{"formula": "hexagonal CaPd3Zn2", "sg": "#191", "xc": "DFT (r2SCAN)", "imaginary part of the interband dielectric function at 0.5 eV": 19, "imaginary part of the interband dielectric function at 0.75 eV": 9.1, "imaginary part of the interband dielectric function at 1 eV": 11, "imaginary part of the interband dielectric function at 1.25 eV": 30, "imaginary part of the interband dielectric function at 1.5 eV": 23, "imaginary part of the interband dielectric function at 2 eV": 19}
{"formula": "tetragonal V2CuGa", "sg": "#123", "xc": "DFT (r2SCAN)", "imaginary part of the interband dielectric function at 3 eV": 20, "imaginary part of the interband dielectric function at 5 eV": 9.9}
{"formula": "V2CrRu", "sg": "Fm-3m", "xc": "DFT (r2SCAN)", "imaginary part of the interband dielectric function at 3 eV": 27, "imaginary part of the interband dielectric function at 5 eV": 11}
{"formula": "orthorhombic Ru6Ga5Ge", "sg": "#65", "xc": "DFT (r2SCAN)", "imaginary part of the interband dielectric function at 0.5 eV": 32, "imaginary part of the interband dielectric function at 0.75 eV": 10, "imaginary part of the interband dielectric function at 1 eV": 4.8, "imaginary part of the interband dielectric function at 1.25 eV": 2.7, "imaginary part of the interband dielectric function at 1.5 eV": 2.1, "imaginary part of the interband dielectric function at 2 eV": 5.0}
{"formula": "CaYCo2Si4", "sg": "Amm2", "xc": "DFT (r2SCAN)", "imaginary part of the interband dielectric function at 3 eV": 12, "imaginary part of the interband dielectric function at 5 eV": 9.0}
{"formula": "LaAu2Zn5", "sg": "Immm", "xc": "DFT (r2SCAN)", "imaginary part of the interband dielectric function at 0.5 eV": 70, "imaginary part of the interband dielectric function at 0.75 eV": 47, "imaginary part of the interband dielectric function at 1 eV": 39, "imaginary part of the interband dielectric function at 1.25 eV": 31, "imaginary part of the interband dielectric function at 1.5 eV": 29, "imaginary part of the interband dielectric function at 2 eV": 19}
{"formula": "hexagonal Y3CuGa3Si2", "sg": "#189", "xc": "DFT (r2SCAN)", "imaginary part of the interband dielectric function at 0.5 eV": 33, "imaginary part of the interband dielectric function at 0.75 eV": 23, "imaginary part of the interband dielectric function at 1 eV": 38, "imaginary part of the interband dielectric function at 1.25 eV": 37, "imaginary part of the interband dielectric function at 1.5 eV": 31, "imaginary part of the interband dielectric function at 2 eV": 22}
{"formula": "HfIn3", "sg": "I4/mmm", "xc": "DFT (r2SCAN)", "imaginary part of the interband dielectric function at 3 eV": 25, "imaginary part of the interband dielectric function at 5 eV": 8.2}
{"formula": "hexagonal Mg4Pd2In", "sg": "#194", "xc": "DFT (r2SCAN)", "imaginary part of the interband dielectric function at 3 eV": 6.4, "imaginary part of the interband dielectric function at 5 eV": 3.1}
{"formula": "LaNiSn", "sg": "C2/m", "xc": "DFT (r2SCAN)", "imaginary part of the interband dielectric function at 3 eV": 13, "imaginary part of the interband dielectric function at 5 eV": 8.4}
{"formula": "IrZn3", "sg": "P63/mmc", "xc": "DFT (r2SCAN)", "imaginary part of the interband dielectric function at 0.5 eV": 93, "imaginary part of the interband dielectric function at 0.75 eV": 45, "imaginary part of the interband dielectric function at 1 eV": 27, "imaginary part of the interband dielectric function at 1.25 eV": 28, "imaginary part of the interband dielectric function at 1.5 eV": 19, "imaginary part of the interband dielectric function at 2 eV": 13}
{"formula": "orthorhombic Fe3N (triiron nitride)", "sg": "#20", "xc": "DFT (r2SCAN)", "imaginary part of the interband dielectric function at 0.5 eV": 52, "imaginary part of the interband dielectric function at 0.75 eV": 44, "imaginary part of the interband dielectric function at 1 eV": 34, "imaginary part of the interband dielectric function at 1.25 eV": 32, "imaginary part of the interband dielectric function at 1.5 eV": 29, "imaginary part of the interband dielectric function at 2 eV": 24}
{"formula": "orthorhombic Zr2B", "sg": "#63", "xc": "DFT (r2SCAN)", "imaginary part of the interband dielectric function at 0.5 eV": 66, "imaginary part of the interband dielectric function at 0.75 eV": 53, "imaginary part of the interband dielectric function at 1 eV": 43, "imaginary part of the interband dielectric function at 1.25 eV": 31, "imaginary part of the interband dielectric function at 1.5 eV": 23, "imaginary part of the interband dielectric function at 2 eV": 15}
{"formula": "La2RuRhP2O2", "sg": "P-4m2", "xc": "DFT (r2SCAN)", "imaginary part of the interband dielectric function at 3 eV": 10, "imaginary part of the interband dielectric function at 5 eV": 4.8}
{"formula": "tetragonal Sc2Sb", "sg": "#129", "xc": "DFT (r2SCAN)", "imaginary part of the interband dielectric function at 0.5 eV": 29, "imaginary part of the interband dielectric function at 0.75 eV": 22, "imaginary part of the interband dielectric function at 1 eV": 18, "imaginary part of the interband dielectric function at 1.25 eV": 16, "imaginary part of the interband dielectric function at 1.5 eV": 15, "imaginary part of the interband dielectric function at 2 eV": 11}
{"formula": "hexagonal Hf6RhBi2", "sg": "#189", "xc": "DFT (r2SCAN)", "imaginary part of the interband dielectric function at 3 eV": 14, "imaginary part of the interband dielectric function at 5 eV": 12}
{"formula": "orthorhombic La4AgSiN", "sg": "#63", "xc": "DFT (r2SCAN)", "imaginary part of the interband dielectric function at 3 eV": 10, "imaginary part of the interband dielectric function at 5 eV": 5.8}
{"formula": "rhombohedral Ag4Ga3", "sg": "#148", "xc": "DFT (r2SCAN)", "imaginary part of the interband dielectric function at 0.5 eV": 141, "imaginary part of the interband dielectric function at 0.75 eV": 88, "imaginary part of the interband dielectric function at 1 eV": 69, "imaginary part of the interband dielectric function at 1.25 eV": 53, "imaginary part of the interband dielectric function at 1.5 eV": 38, "imaginary part of the interband dielectric function at 2 eV": 20}
{"formula": "hexagonal ordered SrCuSb0.5P0.5", "sg": "#187", "xc": "DFT (r2SCAN)", "imaginary part of the interband dielectric function at 3 eV": 12, "imaginary part of the interband dielectric function at 5 eV": 5.4}
{"formula": "trigonal ordered Ba0.25Sr0.75Al2", "sg": "#156", "xc": "DFT (r2SCAN)", "imaginary part of the interband dielectric function at 0.5 eV": 84, "imaginary part of the interband dielectric function at 0.75 eV": 57, "imaginary part of the interband dielectric function at 1 eV": 36, "imaginary part of the interband dielectric function at 1.25 eV": 28, "imaginary part of the interband dielectric function at 1.5 eV": 20, "imaginary part of the interband dielectric function at 2 eV": 15}
{"formula": "monoclinic Ba2Ge2Si", "sg": "#12", "xc": "DFT (r2SCAN)", "imaginary part of the interband dielectric function at 0.5 eV": 36, "imaginary part of the interband dielectric function at 0.75 eV": 25, "imaginary part of the interband dielectric function at 1 eV": 19, "imaginary part of the interband dielectric function at 1.25 eV": 13, "imaginary part of the interband dielectric function at 1.5 eV": 12, "imaginary part of the interband dielectric function at 2 eV": 12}
{"formula": "hexagonal LaYPd4In2", "sg": "#187", "xc": "DFT (r2SCAN)", "imaginary part of the interband dielectric function at 0.5 eV": 78, "imaginary part of the interband dielectric function at 0.75 eV": 28, "imaginary part of the interband dielectric function at 1 eV": 21, "imaginary part of the interband dielectric function at 1.25 eV": 14, "imaginary part of the interband dielectric function at 1.5 eV": 14, "imaginary part of the interband dielectric function at 2 eV": 5.6}
{"formula": "tetragonal Ta2Nb5Sn", "sg": "#139", "xc": "DFT (r2SCAN)", "imaginary part of the interband dielectric function at 3 eV": 16, "imaginary part of the interband dielectric function at 5 eV": 15}
{"formula": "tetragonal PdCuAu6", "sg": "#123", "xc": "DFT (r2SCAN)", "imaginary part of the interband dielectric function at 3 eV": 8.7, "imaginary part of the interband dielectric function at 5 eV": 4.8}
{"formula": "Ni8Ge2P", "sg": "Immm", "xc": "DFT (r2SCAN)", "imaginary part of the interband dielectric function at 0.5 eV": 65, "imaginary part of the interband dielectric function at 0.75 eV": 58, "imaginary part of the interband dielectric function at 1 eV": 38, "imaginary part of the interband dielectric function at 1.25 eV": 32, "imaginary part of the interband dielectric function at 1.5 eV": 27, "imaginary part of the interband dielectric function at 2 eV": 16}
{"formula": "tetragonal TaGaAl2", "sg": "#139", "xc": "DFT (r2SCAN)", "imaginary part of the interband dielectric function at 3 eV": 35, "imaginary part of the interband dielectric function at 5 eV": 16}
{"formula": "tetragonal Pd15Cu4Au", "sg": "#123", "xc": "DFT (r2SCAN)", "imaginary part of the interband dielectric function at 3 eV": 9.4, "imaginary part of the interband dielectric function at 5 eV": 5.4}
{"formula": "tetragonal Ca2ScPd9", "sg": "#123", "xc": "DFT (r2SCAN)", "imaginary part of the interband dielectric function at 0.5 eV": 37, "imaginary part of the interband dielectric function at 0.75 eV": 12, "imaginary part of the interband dielectric function at 1 eV": 18, "imaginary part of the interband dielectric function at 1.25 eV": 19, "imaginary part of the interband dielectric function at 1.5 eV": 20, "imaginary part of the interband dielectric function at 2 eV": 21}
{"formula": "tetragonal Cs2AgSnCl6", "sg": "#139", "xc": "r2SCAN+rVV10", "imaginary part of the interband dielectric function at 0.5 eV": 0.00, "imaginary part of the interband dielectric function at 0.75 eV": 0.00, "imaginary part of the interband dielectric function at 1 eV": 0.00, "imaginary part of the interband dielectric function at 1.25 eV": 0.00, "imaginary part of the interband dielectric function at 1.5 eV": 0.00, "imaginary part of the interband dielectric function at 2 eV": 1.2}
{"formula": "YRh2Zn3", "sg": "Cmcm", "xc": "DFT (r2SCAN)", "imaginary part of the interband dielectric function at 3 eV": 9.8, "imaginary part of the interband dielectric function at 5 eV": 7.0}
{"formula": "tetragonal La2Ir4Ga3Sn", "sg": "#115", "xc": "DFT (r2SCAN)", "imaginary part of the interband dielectric function at 0.5 eV": 36, "imaginary part of the interband dielectric function at 0.75 eV": 35, "imaginary part of the interband dielectric function at 1 eV": 37, "imaginary part of the interband dielectric function at 1.25 eV": 25, "imaginary part of the interband dielectric function at 1.5 eV": 28, "imaginary part of the interband dielectric function at 2 eV": 21}
{"formula": "orthorhombic Ag3S2", "sg": "#43", "xc": "DFT (r2SCAN)", "imaginary part of the interband dielectric function at 3 eV": 3.3, "imaginary part of the interband dielectric function at 5 eV": 6.6}